Relaxed structures from a DFT study of As on N's site at the threading edge (a-type) dislocation in GaN (P63mc)

They can include metastable forms and reference structures, such as a clean host or a free molecule. Learned potentials proposed many of the starting structures, and made any amorphous part.

The defect in the dipole's cell (AsGa340N339, charge +1, net moment 1 μB), relaxed in r2SCAN:
680
Lattice="27.1075 0 -0.0001 1.6682 27.6389 -0.0003 0 0 10.3674" pbc="T T T"
Ga 19.453 0.188 0.001
Ga 16.052 0.34 0.002
Ga 26.226 0.373 0.002
Ga 12.657 0.536 0.002
Ga 2.525 0.557 0.001
Ga 5.917 0.709 0.001
Ga 9.273 0.704 0.001
Ga 7.604 3.474 -0.001
Ga 13.75 17.235 0
Ga 21.26 19.239 0.038
Ga 15.388 19.967 0.005
Ga 12.311 20.107 0.001
Ga 9.194 20.173 -0.001
Ga 14.075 22.799 0
Ga 7.613 22.916 -0.001
Ga 10.842 22.898 0
Ga 22.828 25.05 0.001
Ga 19.304 25.211 -0.001
Ga 26.298 25.272 0.005
Ga 15.905 25.411 0.004
Ga 2.589 25.462 0.001
Ga 5.939 25.6 0
Ga 9.25 25.642 0
Ga 12.559 25.575 0.001
N 18.032 8.445 1.945
N 21.158 8.387 1.944
N 24.292 8.419 1.944
N 27.403 8.543 1.942
N 14.941 8.585 1.943
N 3.33 8.761 1.934
N 11.925 8.799 1.933
N 6.153 9.166 1.886
N 9.11 9.191 1.883
N 19.64 11.199 1.937
N 22.701 11.177 1.935
N 16.606 11.335 1.938
N 25.751 11.276 1.935
N 1.647 11.485 1.933
N 13.614 11.543 1.935
N 4.579 11.793 1.919
N 10.684 11.826 1.919
N 7.629 11.931 1.913
N 21.178 13.95 1.926
N 24.2 14.003 1.927
N 18.17 14.077 1.932
N 27.188 14.215 1.931
N 15.19 14.296 1.937
N 3.049 14.481 1.93
N 12.218 14.526 1.932
N 6.091 14.637 1.928
N 9.173 14.651 1.929
N 22.677 16.714 1.913
N 19.708 16.79 1.922
N 25.641 16.929 1.926
N 16.749 17.038 1.937
N 1.506 17.195 1.934
N 13.763 17.257 1.94
N 4.548 17.359 1.935
N 7.633 17.422 1.936
N 10.718 17.388 1.938
N 21.216 19.483 1.867
N 24.056 19.617 1.913
N 18.353 19.744 1.934
N 26.995 19.903 1.934
N 15.377 19.982 1.946
N 2.949 20.069 1.94
N 12.309 20.117 1.945
N 6.063 20.161 1.943
N 9.194 20.177 1.944
N 24.981 22.508 1.948
N 19.454 0.154 1.972
N 22.817 0.179 1.968
N 16.064 0.294 1.966
N 26.224 0.338 1.964
N 2.523 0.523 1.964
N 12.666 0.499 1.966
N 5.918 0.686 1.969
N 9.277 0.681 1.97
N 17.82 2.923 1.962
N 21.133 2.878 1.961
N 24.458 2.93 1.961
N 0.727 3.074 1.961
N 14.465 3.067 1.962
N 4.144 3.268 1.966
N 11.061 3.272 1.967
N 7.605 3.462 1.98
N 19.518 5.629 1.955
N 22.771 5.624 1.954
N 16.256 5.713 1.956
N 26.047 5.698 1.955
N 2.268 5.856 1.96
N 12.945 5.877 1.96
N 5.687 6.126 1.971
N 9.534 6.153 1.97
As 21.187 21.79 2.025
N 17.336 22.601 1.958
N 28.241 22.704 1.951
N 4.378 22.841 1.951
N 14.073 22.791 1.955
N 7.614 22.907 1.953
N 10.842 22.89 1.954
N 22.833 25.047 1.981
N 19.344 25.142 1.972
N 26.302 25.244 1.969
N 2.59 25.434 1.961
N 15.921 25.371 1.967
N 5.939 25.578 1.961
N 9.252 25.624 1.962
N 12.564 25.553 1.963
Ga 19.468 2.02 2.592
Ga 22.806 2.035 2.592
Ga 16.11 2.149 2.591
Ga 26.179 2.175 2.593
Ga 12.719 2.344 2.594
Ga 2.475 2.359 2.595
Ga 5.902 2.542 2.598
Ga 9.301 2.541 2.597
Ga 21.142 4.726 2.589
Ga 17.867 4.772 2.589
Ga 24.425 4.774 2.589
Ga 0.641 4.907 2.59
Ga 14.559 4.909 2.589
Ga 4.033 5.101 2.596
Ga 11.177 5.112 2.594
Ga 7.599 5.326 2.633
Ga 19.577 7.472 2.59
Ga 22.736 7.465 2.589
Ga 25.891 7.536 2.59
Ga 16.436 7.554 2.59
Ga 1.903 7.677 2.591
Ga 13.339 7.701 2.591
Ga 4.926 7.887 2.592
Ga 10.333 7.911 2.59
Ga 21.165 10.22 2.589
Ga 18.083 10.28 2.59
Ga 24.256 10.252 2.588
Ga 15.041 10.425 2.589
Ga 27.32 10.38 2.588
Ga 3.219 10.597 2.585
Ga 12.047 10.637 2.585
Ga 6.136 10.956 2.584
Ga 9.133 10.976 2.583
Ga 19.641 13.02 2.587
Ga 22.705 12.996 2.586
Ga 25.755 13.102 2.585
Ga 16.615 13.167 2.588
Ga 1.646 13.322 2.583
Ga 13.63 13.381 2.586
Ga 4.61 13.603 2.586
Ga 10.663 13.633 2.587
Ga 7.635 13.726 2.586
Ga 21.176 15.751 2.584
Ga 24.225 15.813 2.581
Ga 18.155 15.894 2.586
Ga 27.207 16.045 2.583
Ga 15.186 16.13 2.588
Ga 3.073 16.305 2.586
Ga 12.202 16.349 2.589
Ga 6.105 16.452 2.588
Ga 9.166 16.466 2.588
Ga 22.682 18.504 2.58
Ga 19.717 18.589 2.585
Ga 25.618 18.748 2.584
Ga 16.786 18.862 2.595
Ga 1.471 19.026 2.588
Ga 13.797 19.088 2.593
Ga 4.53 19.185 2.588
Ga 7.631 19.247 2.589
Ga 10.732 19.213 2.59
Ga 18.755 21.484 2.648
Ga 26.702 21.714 2.588
Ga 15.619 21.801 2.586
Ga 2.799 21.892 2.586
Ga 12.421 21.945 2.589
Ga 6.013 21.99 2.587
Ga 9.22 22.007 2.588
Ga 21.07 24.327 2.628
Ga 24.659 24.311 2.603
Ga 17.55 24.432 2.596
Ga 28.061 24.523 2.591
Ga 14.188 24.623 2.592
Ga 4.301 24.671 2.589
Ga 7.604 24.742 2.59
Ga 10.886 24.726 2.59
Ga 22.818 26.935 2.596
Ga 19.39 27.027 2.587
Ga 26.233 27.079 2.595
Ga 15.982 27.216 2.593
Ga 2.532 27.264 2.593
Ga 5.919 27.419 2.592
Ga 12.6 27.398 2.592
Ga 9.261 27.47 2.593
Ga 7.638 8.448 2.714
Ga 23.653 21.332 2.684
N 21.143 4.737 4.547
N 17.871 4.785 4.548
N 24.422 4.788 4.547
N 0.634 4.929 4.548
N 14.566 4.929 4.548
N 16.446 7.549 4.535
N 19.579 7.471 4.537
N 22.734 7.465 4.536
N 25.884 7.534 4.534
N 1.885 7.668 4.529
N 13.361 7.689 4.529
N 4.895 7.862 4.52
N 10.372 7.883 4.518
N 7.643 8.152 4.507
N 21.164 10.212 4.53
N 24.26 10.243 4.529
N 18.078 10.269 4.531
N 15.037 10.408 4.53
N 27.327 10.362 4.528
N 3.23 10.577 4.524
N 12.042 10.618 4.524
N 6.154 10.912 4.501
N 9.121 10.934 4.499
N 19.632 13.008 4.524
N 22.708 12.984 4.523
N 25.772 13.081 4.522
N 16.604 13.151 4.527
N 1.666 13.299 4.524
N 13.618 13.363 4.528
N 4.629 13.578 4.517
N 10.65 13.611 4.518
N 7.638 13.705 4.513
N 21.17 15.734 4.513
N 24.244 15.785 4.51
N 18.147 15.884 4.52
N 27.226 16.021 4.522
N 15.184 16.119 4.531
N 3.089 16.285 4.525
N 12.195 16.332 4.529
N 6.114 16.438 4.524
N 9.164 16.452 4.525
N 22.694 18.446 4.483
N 19.737 18.588 4.502
N 25.619 18.719 4.513
N 16.827 18.873 4.536
N 1.473 19.01 4.53
N 13.81 19.076 4.538
N 4.533 19.175 4.533
N 7.634 19.24 4.534
N 10.737 19.205 4.536
N 26.679 21.716 4.547
N 15.64 21.805 4.547
N 2.793 21.897 4.544
N 12.43 21.946 4.546
N 6.012 21.995 4.543
N 9.223 22.011 4.544
N 19.468 2.034 4.557
N 22.802 2.047 4.556
N 16.109 2.179 4.553
N 26.177 2.204 4.554
N 2.474 2.391 4.557
N 12.719 2.374 4.558
N 5.904 2.565 4.567
N 9.301 2.561 4.567
N 4.029 5.127 4.558
N 11.183 5.136 4.557
N 7.604 5.334 4.591
N 23.545 21.335 4.563
N 18.852 21.584 4.59
N 20.987 24.254 4.584
N 24.627 24.333 4.57
N 17.544 24.463 4.561
N 28.048 24.546 4.556
N 14.191 24.639 4.556
N 4.297 24.691 4.552
N 10.889 24.74 4.552
N 7.604 24.758 4.551
N 22.797 26.918 4.569
N 19.382 27.062 4.552
N 26.225 27.107 4.559
N 15.981 27.249 4.557
N 2.529 27.296 4.556
N 5.92 27.445 4.557
N 12.6 27.421 4.558
N 9.262 27.49 4.558
Ga 19.452 0.189 5.187
Ga 22.819 0.203 5.187
Ga 16.046 0.35 5.187
Ga 26.227 0.373 5.186
Ga 12.655 0.539 5.186
Ga 2.526 0.557 5.185
Ga 5.917 0.709 5.184
Ga 9.273 0.705 5.185
Ga 21.136 2.901 5.181
Ga 17.819 2.951 5.182
Ga 24.461 2.955 5.181
Ga 0.728 3.106 5.182
Ga 14.459 3.104 5.181
Ga 4.145 3.303 5.182
Ga 11.056 3.309 5.181
Ga 7.603 3.474 5.183
Ga 19.521 5.64 5.178
Ga 22.771 5.635 5.178
Ga 16.26 5.725 5.176
Ga 26.044 5.711 5.176
Ga 2.262 5.87 5.172
Ga 12.949 5.891 5.17
Ga 5.689 6.154 5.168
Ga 9.526 6.185 5.166
Ga 18.033 8.436 5.179
Ga 21.159 8.382 5.179
Ga 24.293 8.413 5.179
Ga 27.402 8.531 5.179
Ga 14.945 8.57 5.179
Ga 3.325 8.74 5.178
Ga 11.934 8.778 5.177
Ga 6.188 9.109 5.158
Ga 9.082 9.135 5.155
Ga 19.635 11.182 5.18
Ga 22.705 11.161 5.179
Ga 16.597 11.315 5.18
Ga 25.763 11.255 5.178
Ga 1.661 11.462 5.176
Ga 13.604 11.52 5.177
Ga 4.603 11.764 5.172
Ga 10.664 11.797 5.172
Ga 7.631 11.905 5.17
Ga 21.176 13.923 5.18
Ga 24.219 13.972 5.178
Ga 18.156 14.052 5.181
Ga 27.211 14.189 5.176
Ga 15.174 14.273 5.18
Ga 3.072 14.456 5.176
Ga 12.199 14.502 5.179
Ga 6.101 14.62 5.176
Ga 9.166 14.633 5.177
Ga 19.698 16.748 5.184
Ga 22.703 16.651 5.176
Ga 25.664 16.904 5.175
Ga 16.741 17.025 5.187
Ga 1.525 17.172 5.178
Ga 13.75 17.235 5.184
Ga 4.559 17.344 5.18
Ga 7.634 17.41 5.18
Ga 10.71 17.372 5.182
Ga 24.056 19.613 5.158
Ga 18.398 19.751 5.213
Ga 26.99 19.885 5.178
Ga 15.387 19.967 5.192
Ga 2.948 20.06 5.181
Ga 12.31 20.107 5.187
Ga 6.063 20.157 5.182
Ga 9.194 20.173 5.183
Ga 24.929 22.484 5.174
Ga 17.283 22.641 5.213
Ga 28.231 22.711 5.177
Ga 14.066 22.8 5.188
Ga 4.376 22.852 5.181
Ga 7.613 22.916 5.182
Ga 10.84 22.898 5.184
Ga 22.839 25.049 5.209
Ga 19.271 25.249 5.205
Ga 26.3 25.272 5.192
Ga 15.895 25.418 5.19
Ga 2.59 25.463 5.185
Ga 5.94 25.601 5.184
Ga 9.249 25.643 5.184
Ga 12.555 25.576 5.185
Ga 21.268 19.263 5.335
Ga 20.425 22.545 5.312
N 26.219 0.334 7.149
N 2.522 0.522 7.148
N 12.66 0.506 7.15
N 17.82 2.926 7.146
N 21.133 2.878 7.145
N 24.454 2.925 7.145
N 0.726 3.072 7.145
N 14.46 3.076 7.146
N 4.144 3.267 7.15
N 19.519 5.63 7.138
N 22.771 5.623 7.138
N 16.256 5.715 7.14
N 26.046 5.696 7.139
N 2.267 5.854 7.143
N 12.943 5.881 7.143
N 18.032 8.445 7.128
N 21.158 8.387 7.128
N 24.292 8.418 7.127
N 27.404 8.541 7.126
N 14.94 8.586 7.127
N 3.331 8.759 7.118
N 11.925 8.802 7.116
N 6.153 9.165 7.07
N 9.11 9.191 7.067
N 19.639 11.199 7.12
N 22.702 11.174 7.119
N 16.606 11.336 7.122
N 25.753 11.271 7.118
N 1.648 11.482 7.117
N 13.615 11.545 7.119
N 4.58 11.793 7.103
N 10.684 11.826 7.102
N 7.629 11.931 7.097
N 21.177 13.945 7.111
N 24.206 13.991 7.11
N 18.169 14.079 7.117
N 27.192 14.208 7.115
N 15.192 14.302 7.121
N 3.051 14.479 7.114
N 12.218 14.527 7.116
N 6.092 14.637 7.111
N 9.173 14.651 7.112
N 22.692 16.681 7.093
N 19.706 16.791 7.107
N 25.651 16.912 7.109
N 16.756 17.057 7.125
N 1.51 17.193 7.118
N 13.764 17.259 7.124
N 4.55 17.359 7.119
N 7.634 17.422 7.12
N 10.719 17.387 7.122
N 21.261 19.527 7.131
N 24.083 19.562 7.078
N 18.382 19.794 7.127
N 27.001 19.898 7.12
N 15.382 19.987 7.13
N 2.953 20.069 7.123
N 12.311 20.117 7.129
N 6.065 20.161 7.126
N 9.195 20.177 7.128
N 20.499 22.472 7.15
N 24.985 22.502 7.131
N 28.246 22.705 7.133
N 4.38 22.842 7.135
N 14.065 22.792 7.142
N 7.614 22.907 7.136
N 10.84 22.891 7.138
N 2.588 25.433 7.145
N 5.938 25.579 7.144
N 9.25 25.624 7.146
N 12.559 25.556 7.147
N 19.447 0.158 7.155
N 22.804 0.164 7.155
N 16.049 0.319 7.151
N 5.917 0.686 7.153
N 9.274 0.683 7.153
N 11.058 3.275 7.15
N 7.604 3.463 7.164
N 5.687 6.126 7.155
N 9.533 6.155 7.154
N 17.29 22.625 7.152
N 22.794 25.002 7.172
N 19.281 25.22 7.158
N 26.291 25.235 7.155
N 15.902 25.389 7.15
Ga 22.675 18.478 7.743
Ga 19.755 18.62 7.745
Ga 18.87 21.594 7.721
Ga 20.964 24.232 7.734
Ga 19.47 2.02 7.775
Ga 22.8 2.025 7.774
Ga 16.104 2.161 7.776
Ga 26.177 2.172 7.776
Ga 12.716 2.349 7.778
Ga 2.474 2.358 7.779
Ga 5.902 2.542 7.782
Ga 9.3 2.542 7.781
Ga 21.143 4.726 7.773
Ga 17.868 4.774 7.773
Ga 24.424 4.77 7.773
Ga 0.64 4.905 7.774
Ga 14.557 4.914 7.773
Ga 4.033 5.1 7.78
Ga 11.175 5.114 7.778
Ga 7.598 5.326 7.817
Ga 19.577 7.472 7.773
Ga 22.736 7.464 7.773
Ga 25.891 7.534 7.773
Ga 16.436 7.555 7.774
Ga 1.903 7.675 7.775
Ga 13.338 7.703 7.774
Ga 4.927 7.886 7.776
Ga 10.334 7.912 7.773
Ga 21.165 10.219 7.772
Ga 18.082 10.28 7.773
Ga 24.257 10.251 7.772
Ga 15.041 10.426 7.773
Ga 27.321 10.376 7.772
Ga 3.22 10.596 7.769
Ga 12.048 10.639 7.769
Ga 6.136 10.956 7.768
Ga 9.133 10.976 7.767
Ga 19.64 13.02 7.77
Ga 22.706 12.994 7.768
Ga 25.759 13.095 7.769
Ga 16.616 13.169 7.771
Ga 1.649 13.318 7.768
Ga 13.632 13.385 7.769
Ga 4.612 13.602 7.77
Ga 10.663 13.634 7.771
Ga 7.635 13.726 7.769
Ga 21.175 15.751 7.762
Ga 24.232 15.798 7.765
Ga 18.159 15.901 7.766
Ga 27.216 16.035 7.768
Ga 15.193 16.14 7.772
Ga 3.077 16.303 7.77
Ga 12.204 16.35 7.773
Ga 6.107 16.452 7.771
Ga 9.167 16.466 7.772
Ga 25.64 18.72 7.773
Ga 16.817 18.895 7.777
Ga 1.479 19.024 7.771
Ga 13.805 19.09 7.775
Ga 4.533 19.184 7.772
Ga 7.632 19.247 7.772
Ga 10.735 19.213 7.774
Ga 26.723 21.71 7.774
Ga 15.624 21.809 7.776
Ga 2.803 21.892 7.77
Ga 12.42 21.946 7.773
Ga 6.014 21.99 7.771
Ga 9.219 22.007 7.772
Ga 24.634 24.301 7.787
Ga 17.535 24.451 7.773
Ga 28.057 24.523 7.775
Ga 14.183 24.626 7.774
Ga 4.3 24.671 7.773
Ga 7.603 24.742 7.773
Ga 10.884 24.727 7.774
Ga 22.793 26.901 7.775
Ga 19.374 27.05 7.78
Ga 26.225 27.073 7.777
Ga 15.976 27.227 7.777
Ga 2.53 27.263 7.777
Ga 5.918 27.419 7.776
Ga 12.598 27.401 7.776
Ga 9.26 27.471 7.776
Ga 7.638 8.447 7.898
Ga 23.778 21.237 7.863
N 19.468 2.033 9.741
N 22.802 2.047 9.739
N 16.11 2.174 9.74
N 26.176 2.203 9.737
N 2.474 2.391 9.741
N 12.72 2.372 9.742
N 21.143 4.737 9.731
N 17.871 4.784 9.732
N 24.422 4.788 9.73
N 0.634 4.929 9.732
N 14.567 4.927 9.733
N 4.028 5.127 9.742
N 11.183 5.135 9.741
N 16.445 7.549 9.719
N 19.579 7.47 9.721
N 22.734 7.465 9.72
N 25.884 7.534 9.718
N 1.885 7.668 9.713
N 13.361 7.688 9.713
N 4.895 7.862 9.704
N 10.372 7.883 9.701
N 7.643 8.152 9.691
N 21.164 10.212 9.714
N 24.26 10.242 9.713
N 18.078 10.268 9.715
N 15.036 10.407 9.714
N 27.328 10.362 9.712
N 3.23 10.577 9.707
N 12.042 10.618 9.708
N 6.154 10.912 9.685
N 9.121 10.934 9.683
N 19.631 13.006 9.708
N 22.709 12.983 9.706
N 16.602 13.149 9.711
N 25.773 13.08 9.707
N 1.666 13.299 9.708
N 13.618 13.363 9.711
N 4.629 13.578 9.701
N 10.65 13.611 9.702
N 7.638 13.705 9.697
N 21.171 15.732 9.696
N 24.247 15.78 9.697
N 18.141 15.877 9.703
N 27.225 16.023 9.706
N 15.184 16.12 9.714
N 3.089 16.285 9.709
N 12.195 16.332 9.713
N 6.113 16.438 9.708
N 9.164 16.452 9.709
N 22.72 18.427 9.659
N 19.711 18.565 9.673
N 25.614 18.726 9.704
N 16.827 18.877 9.719
N 1.472 19.011 9.714
N 13.811 19.076 9.721
N 4.532 19.176 9.716
N 7.634 19.24 9.718
N 10.737 19.205 9.719
N 23.523 21.335 9.694
N 18.886 21.58 9.697
N 26.668 21.717 9.732
N 15.655 21.805 9.741
N 2.788 21.897 9.728
N 12.435 21.947 9.731
N 6.011 21.995 9.727
N 9.224 22.011 9.728
N 20.995 24.244 9.717
N 17.555 24.46 9.749
N 28.046 24.545 9.739
N 14.196 24.639 9.74
N 4.297 24.691 9.735
N 10.89 24.74 9.736
N 7.605 24.757 9.735
N 22.795 26.918 9.749
N 26.223 27.106 9.742
N 15.984 27.246 9.743
N 2.528 27.295 9.739
N 5.92 27.444 9.741
N 12.601 27.42 9.743
N 9.263 27.49 9.742
N 5.904 2.565 9.75
N 9.301 2.561 9.751
N 7.604 5.334 9.775
N 24.619 24.332 9.753
N 19.388 27.049 9.751
Ga 20.587 22.429 10.169
Ga 9.527 6.185 10.35
Ga 6.188 9.109 10.341
Ga 9.082 9.135 10.339
Ga 22.818 0.203 10.365
Ga 17.819 2.95 10.364
Ga 21.136 2.901 10.365
Ga 24.461 2.955 10.364
Ga 0.728 3.106 10.365
Ga 14.461 3.1 10.365
Ga 4.145 3.303 10.365
Ga 11.057 3.308 10.364
Ga 19.521 5.64 10.362
Ga 22.771 5.635 10.362
Ga 16.26 5.725 10.359
Ga 26.044 5.711 10.359
Ga 2.262 5.87 10.356
Ga 12.95 5.89 10.354
Ga 5.689 6.153 10.352
Ga 18.033 8.436 10.363
Ga 21.159 8.382 10.363
Ga 24.293 8.412 10.362
Ga 27.402 8.53 10.363
Ga 14.945 8.569 10.363
Ga 3.325 8.74 10.362
Ga 11.934 8.777 10.361
Ga 19.635 11.181 10.364
Ga 22.705 11.16 10.363
Ga 16.596 11.313 10.363
Ga 25.764 11.254 10.363
Ga 1.661 11.463 10.36
Ga 13.604 11.519 10.361
Ga 4.603 11.764 10.356
Ga 10.664 11.797 10.356
Ga 7.631 11.905 10.354
Ga 21.176 13.92 10.362
Ga 18.154 14.048 10.363
Ga 24.22 13.969 10.362
Ga 27.211 14.19 10.36
Ga 15.174 14.273 10.362
Ga 3.072 14.456 10.36
Ga 12.199 14.502 10.363
Ga 6.101 14.62 10.36
Ga 9.166 14.634 10.361
Ga 22.705 16.641 10.362
Ga 19.692 16.736 10.361
Ga 25.663 16.906 10.361
Ga 16.741 17.027 10.364
Ga 1.525 17.173 10.362
Ga 4.559 17.344 10.364
Ga 7.634 17.411 10.364
Ga 10.71 17.372 10.366
Ga 24.048 19.615 10.358
Ga 18.401 19.768 10.365
Ga 26.99 19.886 10.364
Ga 2.948 20.06 10.366
Ga 6.063 20.157 10.366
Ga 24.914 22.489 10.36
Ga 17.33 22.628 10.36
Ga 28.226 22.711 10.366
Ga 4.374 22.852 10.366
